A recoiling N atom in Si2N2O (sinoite structure, axes c < b < a, bonded to 3 Si, 200-atom cell at 0 K, kicked about 3° off [010], 26° from pointing at a bonded neighbour, on a line that passes 0.6 Å from the N atom 2.8 Å ahead) was studied in r2SCAN molecular dynamics (remark: not checked against measurements), where its stored energy of the relaxed damage for a recoil energy of 27.1 eV equals 7.34 eV and its stored energy of the relaxed damage for a recoil energy of 29.7 eV equals 7.34 eV.
Within r²SCAN, AlSb (F-43m) with Te on 1.56% of the Sb sites (2.7×10²⁰ cm⁻³) (periodic array of neutral dopants, at the undoped r2SCAN+rVV10 lattice, no spin-orbit coupling) (remark: the same calculation in HSE06 missed its lab check) is found to have a calculated band gap change of the undoped host at the same electron concentration in a jellium background of -0.004 eV, a m*_e,opt of the undoped host at matched carrier density with jellium compensation of 0.390 m₀ and an unscreened plasma frequency of the undoped host with the same number of electrons in a jellium background of 0.973 eV.
The C–W complex (CO–WHf) in monoclinic HfO₂ (charge -1, spin 1/2, on the O site with 4 Hf at a mean 2.20 Å, about C1 symmetry, nucleus: O with 3 Hf at 2.06 to 2.10 Å and 1 W at 2.71 Å, 2.71 Å from the atom with the most spin) was studied in r2SCAN on HSE06 geometries (remark: in a test radical the isotropic part was over 25% off the all-electron value), where its isotropic part of the ¹⁷O hyperfine tensor equals -20.7 MHz and its electron–nuclear dipolar coupling constant T for ¹⁷O (A∥ = A_iso + 2T) equals -3.82 MHz.
the aqueous cleavage of the Al-N bond of Al(NH2)2(NH3)-NHAl(NH2)2(NH3) (a cluster model of AlN) by water (3 further explicit waters, in pure water, hydrolysis) was studied in ωB97M-V/SMD//B3LYP-D4 (remark: this method missed its lab check; the metal has fewer neighbors than in many solids, so may react far more easily than its film; the metal may hold too few waters; ωB97M-V's barriers on metals are below measured ones; forms with a further bridge, which can be much lower, were left out), where its largest free energy barrier at 25 °C measured from the reactants or any preceding minimum equals 33.1 kJ/mol and its log10 k (Eyring, per bond, k in s⁻¹, 25 °C, pure water) equals 7.0.
Within r²SCAN, a Zn atom (with a share of the trapped electrons; neighbours O at 1.94, 1.95 and 2.20 Å; nearest metal In at 2.61 Å; 4.12 Å from the defect) at interstitial H (charge -1; as a hydroxyl; nearest metals Ga at 2.4 Å, In at 2.5 Å, Ga at 2.7 Å, Zn at 2.7 Å and In at 2.7 Å) in amorphous 2:1:1 indium-gallium-zinc oxide (remark: a learned potential made the glass; metals trap two of the electrons, and in HSE06 such forms are almost never as stable as charge +1; includes a lasting rearrangement of the glass) is found to have a defect-induced increase in the s-electron population of the atom's sphere of 0.05.
An O atom (bonded to 1 In and 2 Ga; 3.02 Å from the defect) at an O vacancy holding two H (charge +2; as one H on metal and a hydroxyl; the missing O was bonded to 1 In and 2 Ga; nearest metals Ga at 1.8 Å, In at 2.2 Å, Ga at 2.5 Å, Ga at 3.4 Å and Ga at 3.8 Å) in amorphous 2:3:1 indium-gallium-zinc oxide was studied in r²SCAN (remark: such values missed their lab check; a learned potential made the glass), where its ¹⁷O C_Q equals 5.96 MHz and its electric field gradient asymmetry parameter equals 0.53.
An O atom (bonded to 2 Ga at 1.88 to 2.06 Å, 1 In at 2.22 Å and 1 Zn at 2.29 Å; 4.7 Å from the defect's centre; 1.6 Å into the amorphous InGaZnO4 from the interface) at a Ga vacancy with added 2 H (charge -1; 4.0 Å into the amorphous InGaZnO4 from the interface) in a stack of non-crystalline HfO₂ layer over a non-crystalline InGaZnO₄ underlayer was studied in HSE06 ΔSCF (remark: atoms' shifts narrowly missed their lab check; one small model of the interface; includes a wider rearrangement of the stack; the passivant doesn't stay bonded at the defect), where its O 1s binding energy shift relative to the average inside the defect-free amorphous InGaZnO₄ equals -0.09 eV.
the reaction of F⁻ with SiH₃-SiH₃ in water breaking the Si-Si bond (cluster model of Si) (plus 4 explicit H2O, etchant conc. 1 M, proceeding associatively) was studied in ωB97M-V/SMD//B3LYP-D4 (remark: this method missed its lab check; the change with temperature is unreliable; rough, as its top isn't a saddle), where its largest free energy barrier at 80 °C measured from the reactants or any preceding minimum equals 90.0 kJ/mol and its log10 of the per-bond transition state theory rate in s⁻¹ at 80 °C in 1 M etchant equals -0.4.
Within ωB97M-V/SMD//B3LYP-D4, the aqueous cleavage of the Si-Si bond of SiH(SiH3)2-SiH3 (a cluster model of silicon) by F⁻ (4 further explicit waters, etchant at 1 mol/L, associative path) (remark: this method missed its lab check) is found to have an electronic energy ΔE of the product complex referenced to the free reactants of -72.3 kJ/mol.
Within r2SCAN ΔSCF on r2SCAN+rVV10 geometries, a C atom (in C4H12NSi; bonded to 3 H and C; one of 2 alike) of the adsorbed product of the step SiH2(NEt2)2 → SiH2(NEt2)* + NEt2* on clean TiN(100) surface (at a coverage of 0.86/nm²) (remark: not checked against measurements; the program warned about the relaxation's electronic state; the product may have lower forms) is found to have an initial-state part of the C 1s shift (relative to C bonded to 3 H and C in gaseous SiH2(NEt2)2, after adding the adsorbate-free surface's work function) of 0.58 eV.
Within RPBE//rev-vdW-DF2, the reaction 5 Ti(N(CH₃)₂)4(g) + 6 SiH₃Cl(g) → Ti₅Si₃(s) + 3 SiH₂Cl₂(g) + 20 CH₃NCH₂(g) + 16 H₂(g) (remark: this method missed its lab check, putting depositions too far uphill) is found to have an electronic energy of reaction of 21.51 eV, a Δ_rG at 200 °C, p_i = 1 bar for every gas of -0.20 eV, a Δ_rG at 300 °C, p_i = 1 bar for every gas of -3.99 eV and a Δ_rG at 400 °C, p_i = 1 bar for every gas of -7.81 eV.
an isolated Cl adatom on Ru(101̄0) was studied in PBEsol (remark: not checked against measurements), where its energy of adsorption from the free atom (negative for stable adsorption) equals -4.232 eV.
Within r2SCAN on HSE06 geometries, Y on Si's site in zinc-blende SiGe (F-43m) (an ordered alloy, charge 0, spin 1/2, about Cs symmetry, nucleus: Si with 4 Ge at 2.39 to 2.42 Å and 1 Y at 3.33 Å, 2.39 Å from the atom with the most spin) (remark: sensitive to the k-mesh) is found to have a Voronoi spin population of the atom of 0.011 electrons.
The Ge–Zr complex (GeAl–ZrAl) in wurtzite AlN (P6₃mc, no. 186) (charge +1, spin 1/2, about Cs symmetry, nucleus: Al with 4 N at 1.87 to 1.92 Å, 2.94 Å from the atom with the most spin, mean of 2 alike) was studied in r2SCAN on HSE06 geometries (remark: this charge is never the stable one), where its aluminum-27 nuclear quadrupole coupling eQV_zz/h equals -4.39 MHz and its Voronoi spin population of the atom equals 0.012 electrons.
An Os dopant on a Ti site (OsTi) in tetragonal TiSrO₃ (charge -1, spin 1/2, about C4h symmetry, nucleus: Ti with 6 O at 1.90 to 1.99 Å, 3.89 Å from the atom with the most spin, mean of 4 alike) was studied in HSE06 (remark: not checked against measurements; some of the distortion may be the host's own), where its nuclear quadrupole coupling constant C_Q of ⁴⁷Ti equals 5.19 MHz and its asymmetry parameter η equals 0.69.
Al on Si's site next to Cl on C's site in 4H-SiC (P63mc) (4H polytype, charge -1, spin 1/2, on the hexagonal site of C and the quasi-cubic site of Si, about C1 symmetry, nucleus: Si with 4 C at 1.88 to 1.90 Å and 1 Si at 2.63 Å, 2.63 Å from the atom with the most spin) was studied in DD-PBE0 on HSE06 geometries, where its Voronoi spin population of the atom equals 0.057 electrons.